At the DFT (r2SCAN) level, the (11-20) surface of Sc2C (space group P-3m1) (9.9 Å film) shows an avg. NN distance r_NN of 2.179 Å, a slab thickness between the outermost nuclei of 8.165 Å and a shortest interatomic distance of 2.114 Å.
At the DFT (r2SCAN) level, a (010)-oriented surface of Hg₃S₂Se (space group Cc) (slab thickness = 12.7 Å) shows an avg. NN distance r_NN of 2.524 Å, a slab thickness between the outermost nuclei of 11.06 Å and a shortest interatomic distance of 2.488 Å.